Simulation summary

With r²SCAN, we obtain for tetragonal SrPt4B4 in #87 a L* of 78, an a* coordinate in CIELAB color space of -2, a CIELAB yellow-blue coordinate b* of 4 and a C* value in CIELAB color space of 4.
Calculations on Y8SnAs3Te4 in R-3m with r²SCAN+rVV10 yield a L* of 60, an a* coordinate in CIELAB color space of 3, a CIELAB yellow-blue coordinate b* of -6 and a C* value in CIELAB color space of 7.
With r²SCAN, we obtain for YRh4Sn3 in R-3m a L* of 73, an a* coordinate in CIELAB color space of -1, a CIELAB yellow-blue coordinate b* of -1 and a C* value in CIELAB color space of 2.
With r²SCAN, we obtain for monoclinic Ca3Au4Zn2 in #12 a L* of 81, an a* coordinate in CIELAB color space of 2, a CIELAB yellow-blue coordinate b* of -1 and a C* value in CIELAB color space of 3.